DFT results

We ran DFT-LDA on Rb2PdOSe (space group Imm2) and found that its calculated direct band gap is 1.497 eV.